Relaxed structures from a DFT study of a Si vacancy near the interface of Al2O3 on 4H-SiC(0001)

They can include metastable forms and reference structures, such as a clean host or a free molecule. Learned potentials proposed many of the starting structures, and made any amorphous part.

A periodic cell (Al50C75H4O81Si74, charge +1, net moment 1 μB), relaxed in r2SCAN:
284
Lattice="11.0974 0 0 -0.4268 11.0892 0 0.2194 0.2714 24.2736" pbc="T T T"
C 8.177 0.786 0.117
C 10.322 3.067 0.221
C 7.31 3.732 0.213
C 4.28 4.423 0.173
C 6.484 6.641 0.22
C 0.438 8.19 0.206
C 8.68 8.901 0.246
C 5.586 9.616 0.171
C 0.058 0.078 0.284
C 5.174 1.503 0.312
C 3.428 7.498 0.271
C 2.588 10.463 0.28
C 2.212 2.322 0.377
C 1.289 5.221 0.377
C 9.456 5.961 0.425
Si 6.485 0.252 0.8
Si 8.603 2.507 0.791
Si 5.606 3.255 0.843
Si 4.74 6.173 0.762
Si 6.892 8.386 0.78
Si 9 10.669 0.845
Si 0.457 1.827 0.879
Si 7.727 5.433 0.904
Si 1.704 6.999 0.865
Si 3.925 9.193 0.895
Si 0.874 9.883 0.876
Si 3.493 1.057 0.981
Si 2.638 4.04 1.001
Si 9.911 7.682 0.98
Si 10.702 4.724 1.055
C 6.475 0.282 2.724
C 8.601 2.506 2.727
C 4.74 6.207 2.707
C 6.909 8.421 2.707
C 9.028 10.651 2.746
C 3.481 1.04 2.828
C 0.496 1.788 2.776
C 5.606 3.25 2.755
C 2.623 4.008 2.848
C 7.732 5.452 2.796
C 1.755 6.95 2.772
C 9.881 7.686 2.833
C 3.898 9.188 2.774
C 0.922 9.909 2.766
C 10.718 4.723 2.886
Si 1.764 0.541 3.412
Si 9.873 1.288 3.387
Si 6.898 2.01 3.372
Si 3.918 2.771 3.438
Si 8.997 4.215 3.441
Si 6.019 4.975 3.396
Si 3.052 5.743 3.414
Si 8.16 7.187 3.405
Si 5.19 7.928 3.356
Si 2.195 8.674 3.402
Si 10.307 9.42 3.399
Si 7.321 10.144 3.369
Si 4.356 10.893 3.417
Si 0.915 3.496 3.458
Si 0.064 6.462 3.455
C 1.774 0.537 5.304
C 9.88 1.284 5.288
C 6.895 2.011 5.293
C 3.911 2.757 5.325
C 0.922 3.497 5.334
C 9.011 4.222 5.336
C 6.023 4.969 5.306
C 3.053 5.725 5.311
C 0.065 6.456 5.332
C 8.159 7.193 5.304
C 5.184 7.924 5.274
C 2.204 8.669 5.297
C 10.316 9.412 5.279
C 7.323 10.141 5.274
C 4.353 10.889 5.317
Si 6.498 0.288 5.934
Si 3.487 1.026 5.931
Si 0.491 1.769 5.922
Si 5.618 3.239 5.941
Si 2.632 3.997 5.938
Si 10.728 4.729 5.943
Si 7.731 5.468 5.934
Si 4.757 6.206 5.937
Si 1.774 6.95 5.94
Si 9.873 7.693 5.916
Si 6.878 8.427 5.92
Si 3.912 9.158 5.921
Si 0.921 9.895 5.909
Si 9.035 10.638 5.885
Si 8.592 2.492 5.952
C 9.063 10.617 7.743
C 6.52 0.284 7.848
C 3.493 1.019 7.825
C 0.499 1.769 7.803
C 2.634 3.993 7.828
C 10.732 4.735 7.826
C 7.732 5.476 7.821
C 4.755 6.198 7.84
C 1.772 6.943 7.829
C 9.868 7.689 7.796
C 6.861 8.437 7.823
C 3.905 9.161 7.826
C 0.927 9.881 7.791
C 8.597 2.491 7.867
C 5.618 3.226 7.851
Si 2.208 2.266 8.425
Si 10.31 3.006 8.433
Si 9.441 5.977 8.441
Si 0.475 8.164 8.436
Si 8.581 8.918 8.41
Si 2.609 10.383 8.438
Si -0.339 11.117 8.388
Si 8.262 0.719 8.534
Si 5.222 1.476 8.454
Si 7.313 3.764 8.474
Si 4.341 4.463 8.477
Si 1.345 5.217 8.456
Si 6.457 6.712 8.473
Si 3.476 7.436 8.461
Si 5.595 9.689 8.47
C 2.197 2.278 10.326
C 10.3 3.028 10.312
C 9.44 6.021 10.319
C 0.458 8.156 10.334
C 8.529 8.985 10.293
C 2.552 10.387 10.345
C 10.716 11.134 10.271
C 5.242 1.353 10.371
C 7.276 3.85 10.377
C 4.342 4.422 10.395
C 1.344 5.209 10.36
C 6.437 6.778 10.371
C 3.459 7.43 10.369
C 5.516 9.838 10.415
Si 8.898 10.796 10.651
Si 3.396 1.014 10.933
Si 0.464 1.766 10.881
Si 8.56 2.612 10.871
Si 10.705 4.764 10.944
Si 9.824 7.758 10.937
Si 0.847 9.87 10.941
Si 5.64 3.182 11.028
Si 2.614 3.985 10.972
Si 7.765 5.592 11.041
Si 4.763 6.195 10.981
Si 1.738 6.916 10.972
Si 6.843 8.521 11.036
Si 3.792 9.148 11.009
C 5.39 11.208 11.042
O 8.705 11.181 12.206
O 5.918 0.157 12.326
H 0.502 1.716 12.355
O 8.455 2.695 12.54
O 10.627 4.735 12.533
H 4.718 6.177 12.475
O 3.448 1.094 12.582
O 1.825 6.862 12.637
O 9.719 7.938 12.597
O 6.887 8.353 12.626
O 0.846 9.646 12.592
O 5.653 3.07 12.676
O 2.663 3.962 12.659
O 8.011 5.74 12.681
O 3.642 9.236 12.656
Al 9.507 1.117 13.608
Al 9.352 4.237 13.63
Al 8.088 7.481 13.56
Al 4.109 10.931 13.589
Al 7.037 2.589 13.698
Al 2.055 8.481 13.66
Al 10.261 9.315 13.733
Al 3.508 2.653 13.764
Al 2.523 5.411 13.936
O 10.254 2.669 14.126
O 10.43 11.102 14.179
O 7.838 1.091 14.443
O 4.714 1.58 14.597
O 7.755 3.881 14.646
O 8.718 8.963 14.593
O 2.662 10.214 14.618
O 1.965 1.813 14.679
O 2.883 7.069 14.737
O 3.817 4.267 14.777
O 0.498 8.726 14.798
Al 1.039 11.116 14.787
Al 0.61 2.897 15.035
O 1.206 4.605 14.969
O 9.753 5.349 15.036
O 5.187 10.334 15.075
O 7.59 6.905 15.236
Al 6.648 11.202 15.68
Al 7.948 5.245 15.752
Al 0.107 5.555 16.007
Al 3.851 9.599 16.069
Al 8.138 8.453 16.213
Al 4.697 1.381 16.315
Al 4.398 4.407 16.437
Al 2.836 7.173 16.5
O 0.583 10.783 16.537
O 10.955 2.426 16.61
Al 0.381 8.629 16.631
O 0.981 6.911 16.677
O 6.398 1.458 16.775
O 6.19 4.422 16.756
O 4.515 7.99 16.84
O 2.305 8.91 16.823
O 7.366 10.088 16.849
O 9.697 8.496 17.134
O 3.521 11.083 17.055
O 4.028 2.785 17.168
O 8.886 5.124 17.315
O 3.231 5.546 17.279
Al 0.237 1.002 17.578
O 0.322 4.732 17.646
Al 6.84 2.99 17.672
O 7.287 7.494 17.708
Al 10.024 3.603 17.752
Al 1.923 10.473 17.822
O 8.522 2.659 18.07
Al 5.619 7.786 18.217
O 1.865 1.125 18.348
Al 1.853 5.205 18.425
Al 8.641 6.539 18.369
O 9.658 11.236 18.518
Al 3.27 2.156 18.636
O 0.575 9.118 18.57
Al 7.105 10.335 18.648
O 5.531 9.503 18.86
Al 9.892 9.143 18.977
O 10.648 2.601 19.192
O 2.355 3.592 19.221
O 6.161 3.478 19.346
O 2.67 10.026 19.341
Al 9.137 1.47 19.383
O 9.826 7.291 19.424
O 7.36 0.838 19.506
O 4.602 1.202 19.47
O 5.356 6.474 19.519
O 8.168 9.331 19.588
O 1.673 6.471 19.686
Al 4.292 10.476 19.662
O 8.135 5.542 19.755
Al 1.771 8.45 19.821
Al 6.476 5.134 19.944
Al 0.99 2.865 20.128
Al 5.919 2.065 20.448
O 3.38 8.154 20.586
Al 9.433 6.312 20.922
O 10.197 9.738 20.902
O 1.519 1.386 21.025
Al 4.415 6.911 21.07
O 9.616 1.187 21.183
O 0.646 4.209 21.182
Al 1.499 5.831 21.436
Al 8.518 9.205 21.389
O 4.513 10.339 21.425
Al 11.153 0.28 21.48
O 1.356 9.101 21.512
O 4.418 2.57 21.59
O 3.412 5.482 21.598
O 11.017 6.855 21.742
O 8.276 7.419 21.702
O 7.204 2.348 21.78
O 6.445 5.157 21.778
O 5.727 7.894 21.854
O 9.238 4.708 22.014
Al 3.022 9.34 22.037
O 7.273 10.38 21.952
Al 2.983 1.447 22.125
Al 8.265 0.958 22.378
Al 7.652 3.966 22.52
Al 0.005 8.52 22.544
Al 5.759 9.616 22.476
Al 3.936 4.074 22.613
Al 6.885 6.798 22.565
Al 10.829 4.22 22.742
O 2.758 10.964 23.027
O 0.395 0.368 23.131
O 3.509 8.033 23.112
O 9.383 9.161 23.098
O 2.606 2.822 23.174
O 1.227 5.258 23.22
H 5.368 1.768 23.491
H 9.72 6.277 23.61

A periodic cell (Al50C75H4O81Si74, net moment 2 μB), relaxed in r2SCAN:
284
Lattice="11.0974 0 0 -0.4268 11.0892 0 0.2194 0.2714 24.2736" pbc="T T T"
C 8.162 0.799 0.119
C 10.311 3.083 0.218
C 7.298 3.75 0.209
C 4.266 4.442 0.173
C 6.468 6.66 0.219
C 0.423 8.211 0.204
C 5.569 9.631 0.177
C 0.043 0.093 0.29
C 5.159 1.519 0.314
C 3.413 7.517 0.283
C 8.662 8.917 0.254
C 2.574 10.479 0.288
C 2.199 2.339 0.375
C 1.278 5.24 0.378
C 9.444 5.982 0.424
Si 6.469 0.267 0.803
Si 8.59 2.524 0.789
Si 5.592 3.273 0.84
Si 4.723 6.193 0.766
Si 6.875 8.403 0.79
Si 0.443 1.843 0.881
Si 7.714 5.454 0.9
Si 1.687 7.02 0.872
Si 3.908 9.21 0.906
Si 0.858 9.899 0.885
Si 8.984 10.684 0.854
Si 3.476 1.074 0.985
Si 2.622 4.058 1.001
Si 9.897 7.702 0.984
Si 10.69 4.744 1.052
C 6.452 0.298 2.726
C 8.583 2.525 2.724
C 5.586 3.271 2.749
C 4.718 6.23 2.708
C 6.887 8.442 2.716
C 3.457 1.059 2.83
C 0.475 1.805 2.776
C 2.601 4.026 2.847
C 7.715 5.478 2.787
C 1.732 6.971 2.78
C 9.86 7.708 2.841
C 3.876 9.207 2.782
C 0.899 9.925 2.777
C 9.005 10.669 2.756
C 10.701 4.744 2.881
Si 1.738 0.559 3.419
Si 9.853 1.305 3.393
Si 6.875 2.029 3.366
Si 3.896 2.79 3.436
Si 8.978 4.241 3.429
Si 6.001 5 3.386
Si 3.03 5.76 3.419
Si 8.138 7.212 3.416
Si 5.169 7.951 3.369
Si 2.173 8.694 3.42
Si 10.283 9.441 3.418
Si 7.297 10.164 3.384
Si 4.329 10.911 3.422
Si 0.893 3.513 3.462
Si 0.04 6.482 3.462
C 1.74 0.554 5.307
C 9.854 1.303 5.293
C 6.865 2.03 5.277
C 3.885 2.776 5.318
C 0.894 3.51 5.338
C 8.987 4.256 5.312
C 6.004 5.002 5.283
C 3.027 5.741 5.314
C 0.035 6.476 5.337
C 8.13 7.225 5.317
C 5.159 7.952 5.286
C 2.179 8.689 5.317
C 10.284 9.437 5.303
C 7.289 10.165 5.292
C 4.313 10.906 5.314
Si 6.443 0.307 5.934
Si 3.449 1.045 5.931
Si 0.464 1.783 5.943
Si 8.565 2.533 5.917
Si 5.598 3.277 5.913
Si 2.605 4.007 5.945
Si 10.7 4.745 5.946
Si 7.708 5.496 5.93
Si 4.736 6.23 5.931
Si 1.744 6.963 5.946
Si 9.845 7.715 5.939
Si 0.893 9.916 5.938
Si 8.999 10.661 5.918
Si 6.847 8.457 5.959
Si 3.89 9.182 5.953
C 6.437 0.316 7.842
C 3.448 1.034 7.808
C 0.467 1.775 7.829
C 8.564 2.542 7.794
C 5.603 3.286 7.791
C 2.606 3.992 7.832
C 10.702 4.74 7.826
C 7.715 5.504 7.814
C 4.737 6.224 7.82
C 1.737 6.945 7.823
C 9.84 7.715 7.819
C 0.892 9.902 7.822
C 8.996 10.654 7.793
C 6.829 8.469 7.875
C 3.885 9.18 7.864
Si 8.154 0.812 8.415
Si 5.159 1.564 8.413
Si 10.27 3.006 8.439
Si 7.3 3.788 8.448
Si 4.317 4.495 8.447
Si 3.441 7.433 8.45
Si 10.705 11.129 8.439
Si 2.184 2.261 8.468
Si 1.317 5.213 8.457
Si 9.423 5.991 8.451
Si 6.438 6.724 8.485
Si 0.455 8.173 8.457
Si 8.551 8.941 8.469
Si 2.591 10.406 8.468
Si 5.566 9.73 8.591
C 8.326 0.857 10.239
C 5.032 1.705 10.226
C 10.263 2.991 10.322
C 4.316 4.481 10.346
C 9.443 5.998 10.325
C 3.39 7.353 10.326
C 10.715 11.1 10.321
C 2.192 2.234 10.391
C 7.312 3.813 10.365
C 1.312 5.161 10.355
C 6.441 6.706 10.379
C 0.462 8.143 10.355
C 8.539 8.934 10.354
C 2.586 10.383 10.377
C 5.469 9.607 10.633
Si 0.454 1.746 10.91
Si 8.537 2.536 10.913
Si 5.63 3.279 10.932
Si 10.685 4.72 10.942
Si 8.983 10.644 10.928
Si 3.527 1.004 10.984
Si 2.618 3.964 10.955
Si 7.779 5.541 11.049
Si 4.732 6.201 10.959
Si 1.704 6.861 10.969
Si 9.836 7.717 10.975
Si 3.754 9.028 10.961
Si 0.874 9.867 10.959
Si 6.846 8.412 11.088
O 5.323 10.688 11.674
H 0.452 1.697 12.387
O 10.623 4.68 12.53
H 4.678 6.188 12.451
O 8.414 2.502 12.571
O 5.636 3.177 12.603
O 2.782 3.973 12.639
O 1.772 6.793 12.634
O 9.74 7.887 12.631
O 3.537 8.988 12.612
O 0.816 9.679 12.606
O 9.051 10.747 12.559
O 3.755 1.077 12.666
O 8.037 5.667 12.689
O 6.907 8.242 12.68
Al 4.219 10.571 13.238
Al 4.022 2.877 13.583
Al 8.152 7.427 13.594
Al 9.56 1.085 13.726
Al 9.377 4.192 13.66
Al 1.964 8.426 13.66
Al 10.175 9.455 13.691
Al 6.934 2.533 13.827
Al 2.547 5.409 13.917
O 10.305 2.663 14.15
O 10.494 11.163 14.399
O 7.891 1.043 14.499
O 2.691 10.115 14.537
O 8.709 8.94 14.625
O 5.231 2.051 14.666
O 7.792 3.842 14.65
O 3.94 4.402 14.73
O 2.856 7.063 14.722
O 2.072 1.725 14.817
O 0.443 8.718 14.774
Al 1.124 11.092 14.823
O 5.171 10.411 14.905
Al 0.713 2.822 15.038
O 1.269 4.562 14.963
O 9.79 5.313 15.051
O 7.632 6.852 15.263
Al 6.646 11.166 15.681
Al 7.983 5.195 15.774
Al 3.837 9.623 15.949
Al 0.165 5.524 15.985
Al 4.751 1.442 16.232
Al 8.153 8.417 16.223
Al 4.462 4.428 16.413
Al 2.862 7.182 16.475
O 10.992 2.401 16.627
Al 0.386 8.631 16.601
O 0.626 10.702 16.574
O 1.003 6.905 16.67
O 6.251 4.4 16.77
O 4.562 8.026 16.769
O 2.339 8.904 16.807
O 7.33 10.033 16.849
O 6.416 1.367 16.86
O 3.53 11.123 16.922
O 4.065 2.81 17.144
O 9.707 8.487 17.154
O 8.924 5.098 17.336
O 3.281 5.563 17.272
Al 0.274 0.95 17.54
O 0.368 4.713 17.631
Al 6.863 2.941 17.681
Al 10.064 3.582 17.746
O 7.302 7.47 17.72
Al 1.982 10.465 17.791
O 8.55 2.635 18.057
Al 5.63 7.799 18.177
O 1.897 1.112 18.334
Al 1.889 5.209 18.406
Al 8.662 6.517 18.369
O 9.692 11.239 18.525
Al 3.293 2.158 18.593
O 0.594 9.091 18.591
Al 7.113 10.337 18.645
O 5.548 9.494 18.877
Al 9.912 9.117 18.971
O 10.644 2.634 19.231
O 2.383 3.588 19.21
O 6.176 3.471 19.348
O 2.721 10.009 19.299
Al 9.166 1.471 19.381
O 9.832 7.279 19.433
O 7.378 0.835 19.523
O 4.615 1.201 19.458
O 5.358 6.478 19.497
O 8.189 9.343 19.587
O 1.696 6.465 19.681
Al 4.32 10.481 19.669
O 8.139 5.539 19.764
Al 1.787 8.454 19.814
Al 6.48 5.135 19.927
Al 1.014 2.872 20.119
Al 5.927 2.064 20.447
O 3.377 8.155 20.608
Al 9.434 6.314 20.927
O 10.203 9.722 20.937
O 1.523 1.386 21.026
Al 4.425 6.909 21.042
O 9.619 1.175 21.189
O 0.672 4.211 21.187
Al 1.507 5.842 21.428
Al 8.511 9.21 21.389
O 4.509 10.349 21.433
Al 11.16 0.28 21.481
O 1.364 9.132 21.503
O 4.421 2.572 21.592
O 3.423 5.489 21.595
O 11.025 6.871 21.739
O 8.273 7.422 21.705
O 7.207 2.354 21.785
O 6.443 5.163 21.77
O 5.719 7.897 21.849
O 9.246 4.714 22.016
Al 3.021 9.349 22.045
O 7.262 10.381 21.956
Al 2.986 1.455 22.124
Al 8.263 0.959 22.376
Al 7.653 3.975 22.515
Al -0.006 8.551 22.523
Al 5.75 9.617 22.484
Al 3.936 4.082 22.612
Al 6.877 6.803 22.563
Al 10.84 4.225 22.737
O 2.754 10.976 23.036
O 0.386 0.369 23.137
O 3.504 8.057 23.13
O 9.36 9.171 23.11
O 2.603 2.831 23.172
O 1.228 5.273 23.22
H 5.352 1.78 23.494
H 9.715 6.302 23.61

A periodic cell (Al50C75H4O81Si74, charge -1, net moment 1 μB), relaxed in r2SCAN:
284
Lattice="11.0974 0 0 -0.4268 11.0892 0 0.2194 0.2714 24.2736" pbc="T T T"
C 8.157 0.798 0.114
C 10.307 3.087 0.224
C 7.293 3.75 0.202
C 4.261 4.442 0.165
C 6.461 6.659 0.214
C 0.418 8.214 0.191
C 5.561 9.63 0.175
C 0.039 0.097 0.28
C 5.154 1.525 0.306
C 3.411 7.521 0.285
C 8.653 8.916 0.264
C 2.569 10.483 0.274
C 2.193 2.342 0.366
C 1.275 5.244 0.375
C 9.441 5.985 0.418
Si 6.463 0.271 0.793
Si 8.586 2.526 0.784
Si 5.588 3.279 0.836
Si 4.719 6.195 0.762
Si 6.868 8.405 0.786
Si 8.981 10.689 0.847
Si 0.44 1.847 0.878
Si 7.711 5.455 0.891
Si 1.682 7.026 0.862
Si 3.901 9.217 0.902
Si 0.854 9.904 0.871
Si 3.471 1.081 0.974
Si 2.619 4.063 0.994
Si 10.687 4.75 1.05
Si 9.897 7.707 0.98
C 6.45 0.315 2.713
C 8.582 2.54 2.716
C 5.584 3.288 2.742
C 4.717 6.242 2.7
C 6.887 8.454 2.706
C 9.009 10.686 2.745
C 3.455 1.077 2.818
C 0.476 1.822 2.771
C 2.601 4.042 2.841
C 7.714 5.488 2.776
C 1.732 6.986 2.769
C 9.867 7.723 2.833
C 3.871 9.224 2.773
C 0.897 9.943 2.764
C 10.701 4.76 2.878
Si 1.739 0.576 3.413
Si 9.852 1.323 3.386
Si 6.875 2.05 3.355
Si 3.895 2.809 3.433
Si 8.979 4.257 3.425
Si 6 5.017 3.383
Si 3.028 5.78 3.412
Si 8.145 7.221 3.397
Si 5.166 7.968 3.354
Si 2.167 8.711 3.407
Si 10.285 9.459 3.411
Si 7.3 10.184 3.365
Si 4.327 10.932 3.407
Si 0.894 3.531 3.458
Si 0.044 6.498 3.459
C 1.744 0.583 5.3
C 9.855 1.333 5.282
C 6.868 2.066 5.26
C 3.887 2.807 5.315
C 0.897 3.539 5.332
C 8.992 4.282 5.307
C 6.004 5.031 5.28
C 3.028 5.774 5.303
C 0.043 6.502 5.332
C 8.147 7.238 5.285
C 5.16 7.981 5.261
C 2.169 8.716 5.297
C 10.29 9.466 5.296
C 7.299 10.196 5.261
C 4.314 10.939 5.291
Si 6.45 0.344 5.899
Si 3.454 1.075 5.929
Si 0.465 1.812 5.937
Si 8.567 2.562 5.915
Si 5.601 3.306 5.918
Si 2.607 4.046 5.941
Si 10.705 4.775 5.946
Si 7.712 5.52 5.924
Si 4.734 6.266 5.923
Si 1.749 6.997 5.949
Si 9.853 7.741 5.927
Si 6.87 8.474 5.895
Si 3.876 9.214 5.916
Si 0.898 9.949 5.94
Si 9.005 10.694 5.907
C 6.447 0.354 7.788
C 3.452 1.081 7.806
C 0.469 1.816 7.813
C 8.566 2.578 7.791
C 5.608 3.32 7.799
C 2.608 4.053 7.819
C 10.705 4.783 7.824
C 7.718 5.539 7.809
C 4.733 6.276 7.811
C 1.745 6.996 7.832
C 9.852 7.751 7.805
C 6.87 8.487 7.769
C 3.867 9.226 7.801
C 0.904 9.947 7.827
C 9.008 10.699 7.782
Si 8.152 0.846 8.411
Si 5.169 1.586 8.423
Si 2.184 2.325 8.446
Si 10.276 3.047 8.436
Si 4.322 4.544 8.448
Si 6.439 6.778 8.441
Si 8.566 8.985 8.426
Si 5.586 9.719 8.399
Si 10.718 11.174 8.449
Si 7.308 3.823 8.464
Si 1.316 5.269 8.472
Si 9.425 6.032 8.45
Si 3.449 7.506 8.464
Si 0.46 8.224 8.462
Si 2.602 10.463 8.491
C 8.323 0.901 10.235
C 5.052 1.721 10.246
C 5.538 9.564 10.22
C 2.183 2.346 10.322
C 10.277 3.046 10.308
C 4.328 4.554 10.339
C 9.429 6.053 10.324
C 6.435 6.803 10.331
C 8.564 8.994 10.317
C 10.738 11.155 10.339
C 7.331 3.865 10.39
C 1.303 5.259 10.378
C 3.424 7.51 10.362
C 0.454 8.209 10.355
C 2.596 10.48 10.432
Si 0.483 1.818 10.897
Si 8.57 2.567 10.937
Si 6.865 8.535 10.947
Si 9.005 10.705 10.936
Si 3.474 1.149 11.047
Si 5.641 3.323 10.954
Si 2.617 4.057 10.958
Si 10.657 4.772 10.962
Si 7.739 5.635 11.029
Si 4.736 6.293 10.951
Si 1.726 6.973 10.979
Si 9.83 7.763 10.966
Si 3.895 9.247 10.984
Si 0.895 9.906 11.015
H 0.522 1.78 12.368
H 4.736 6.276 12.44
O 10.446 4.687 12.539
O 3.482 1.475 12.623
O 8.55 2.448 12.591
O 5.663 3.256 12.598
O 2.778 4.119 12.623
O 7.773 5.972 12.621
O 1.767 6.908 12.634
O 9.643 7.933 12.618
O 6.795 8.646 12.632
O 4.144 9.282 12.587
O 9.091 10.729 12.57
O 0.815 9.616 12.653
O 6.506 0.559 12.79
Al 5.613 10.064 13.21
Al 4.111 2.896 13.53
Al 8.028 7.508 13.569
Al 6.89 2.115 13.664
Al 9.417 3.911 13.734
Al 10.133 9.388 13.732
Al 9.633 0.976 13.822
Al 1.778 8.326 13.823
Al 2.557 5.334 13.982
O 10.462 2.522 14.169
O 10.559 11.033 14.435
O 7.775 3.708 14.557
O 8.582 8.967 14.633
O 2.55 9.812 14.614
O 5.217 2.033 14.691
O 3.941 4.367 14.742
O 8.124 0.996 14.779
O 2.788 6.97 14.769
O 0.259 8.467 14.83
Al 1.191 11.001 14.858
O 1.283 4.472 15.019
O 2.1 1.593 15.064
O 9.79 5.128 15.077
O 5.424 10.106 15.053
Al 0.783 2.722 15.162
O 7.65 6.802 15.238
Al 7.966 5.08 15.681
Al 6.739 11.129 15.844
Al 3.86 9.495 15.86
Al 0.142 5.43 16.007
Al 4.694 1.387 16.191
Al 8.133 8.357 16.254
Al 4.457 4.342 16.417
Al 2.862 7.086 16.526
O 0.609 10.54 16.6
O 10.959 2.297 16.69
Al 0.37 8.519 16.668
O 6.236 4.335 16.754
O 0.999 6.781 16.75
O 4.561 7.895 16.752
O 3.535 11.003 16.83
O 6.345 1.287 16.914
O 2.343 8.773 16.9
O 7.417 9.982 16.987
O 4.044 2.742 17.163
O 9.683 8.382 17.176
O 8.857 5 17.323
O 3.272 5.466 17.297
Al 0.275 0.813 17.532
Al 6.832 2.877 17.65
O 0.314 4.619 17.653
O 7.282 7.398 17.723
Al 2.029 10.389 17.745
Al 10.005 3.497 17.756
O 8.506 2.528 18.057
Al 5.611 7.723 18.166
O 1.904 1.025 18.294
Al 1.839 5.165 18.389
Al 8.633 6.419 18.352
Al 3.257 2.107 18.598
O 0.552 8.98 18.631
O 9.711 11.177 18.588
Al 7.095 10.252 18.729
O 5.523 9.412 18.892
Al 9.887 9.016 18.991
O 2.335 3.531 19.208
O 10.56 2.63 19.299
O 6.158 3.407 19.339
O 2.699 9.966 19.298
Al 9.148 1.411 19.396
O 9.8 7.184 19.428
O 4.584 1.144 19.465
O 5.341 6.413 19.494
O 7.349 0.759 19.583
O 8.184 9.263 19.646
O 1.688 6.412 19.683
Al 4.3 10.427 19.662
O 8.112 5.471 19.774
Al 1.783 8.402 19.805
Al 6.454 5.065 19.919
Al 0.963 2.849 20.123
Al 5.919 2 20.432
O 3.37 8.113 20.606
Al 9.413 6.257 20.926
O 1.502 1.357 21.008
Al 4.421 6.866 21.023
O 10.203 9.653 20.983
O 9.597 1.105 21.203
O 0.667 4.184 21.206
Al 1.499 5.812 21.422
Al 8.503 9.16 21.433
O 4.503 10.308 21.426
O 1.367 9.094 21.5
Al 10.722 11.325 21.474
O 4.411 2.541 21.586
O 3.416 5.462 21.597
O 11.011 6.837 21.735
O 8.275 7.369 21.733
O 7.192 2.317 21.788
O 6.419 5.117 21.772
O 5.714 7.854 21.837
O 9.235 4.676 22.022
Al 3.016 9.328 22.032
O 7.248 10.332 21.982
Al 2.962 1.442 22.106
Al 8.242 0.919 22.376
Al 7.641 3.938 22.508
Al -0.017 8.528 22.499
Al 5.729 9.57 22.488
Al 3.94 4.058 22.602
Al 6.861 6.759 22.561
Al 10.833 4.216 22.743
O 2.75 10.968 23.022
O 0.395 0.383 23.128
O 3.525 8.068 23.134
O 9.348 9.153 23.128
O 2.594 2.822 23.162
O 1.223 5.268 23.223
H 5.346 1.789 23.486
H 9.716 6.308 23.605
